CuPt-ordered InGaSb2 (R3m), (11-20) surface, 8.9 Å film by PBE+D4 → calculated band gap 0.67 eV; vs experiment: bulk Ga0.5In0.5Sb (alloy, F-43m): band gap 0.43 eV
Na4Br3Cl (Pm-3m) by PBEsol → calculated band gap 4.27 eV
K$_{2}$Be$_{2}$AsP (P$\bar{6}$m2, #187), (11$\bar{2}$0) facet, 5.7 Å film by HSE06@PBE → calculated band gap 2.17 eV
BeCo$_{2}$Si (Fm$\bar{3}$m, #225) by LDA → calculated band gap 0.00 eV